DFT results

Task: estimate the r²SCAN result for Pt2Sc2Sn in P4/mbm.
Answer: calculated bandgap energy 0.00 eV